According to r²SCAN+SOC, L12 ScPd3 (space group Pm-3m) (remark: not checked against measurements) has a squared Drude plasma energy of 22.8 eV².

At the r²SCAN level, an In atom (neighbours O at 2.12, 2.13, 2.13, 2.16, 2.28 and 2.35 Å; nearest metal Zn at 2.95 Å; 5.66 Å from the defect) at an O vacancy holding one H (charge 0; as H on metal; the missing O was bonded to 1 Ga and 2 Zn; nearest metals Ga at 1.7 Å, Zn at 2.1 Å, In at 2.6 Å, Zn at 3.0 Å and Zn at 3.4 Å) in amorphous form of InGaZnO4 (remark: not checked against measurements; a learned potential made the glass; this method's Ga and In couplings were 30 to 70% too small in two measured radicals; the isotropic part lacks core polarization; this form is never the stable one in HSE06) shows an A_iso(¹¹⁵In) of 60.8 MHz, a principal value of A(¹¹⁵In) with the smallest magnitude of 59.8 MHz, a second-strongest principal hyperfine coupling to the indium-115 nucleus of 60.5 MHz and a ¹¹⁵In A-tensor principal value (largest by absolute value) of 62.1 MHz.

According to r²SCAN ΔSCF, an O atom (of a hydroxyl; neighbours Ga at 1.90 Å (which has 4 O), Zn at 2.04 Å (4 O); H at 0.981 Å; 0.98 Å from the defect) at interstitial H (charge +1; as a hydroxyl; nearest metals Ga at 2.4 Å, Zn at 2.6 Å, In at 2.6 Å, Ga at 3.1 Å and Ga at 3.5 Å) in amorphous In-Ga-Zn-O (In:Ga:Zn = 1:1:4) (remark: a learned potential made the glass; without the cell's charged background, about 0.2 eV higher per unit of positive charge) has an O 1s core-level binding energy shift relative to the O average in the defect-free film of 1.94 eV.

According to LDA, (Ca, Ta)-codoped w-GaN with Ca on 33.3% and Ta on 16.7% of cation sites (0 GPa, Ga24Ca16Ta8N48 quasirandom supercell, single configuration) (remark: not checked against measurements) has an a of 3.413 Å and a lattice constant c of 5.219 Å.